Simulation summary

We ran PBEsol on the Sr-Au-Zn-Ga compound SrAuZn2Ga [I4mm] and found that its formation energy is -0.4 eV/atom. When the titanium tungsten tantalum carbide TiWTaC3 [Imm2] is calculated with SevenNet-l3i5 (machine-learned potential), the G_VRH is 132.4 GPa, the Young's modulus E in the Hill approximation is 347.4 GPa, the Hill-averaged Poisson ratio is 0.312, the isotropic aggregate V_P is 6.456 km s⁻¹, the transverse acoustic velocity v_T in polycrystalline form is 3.376 km s⁻¹ and the Debye temperature from elastic constants is 510.4 K.